{"compound": "AuI₂", "space_group": "P-1", "method": "r2SCAN+rVV10", "E_f [eV atom⁻¹]": -0.03}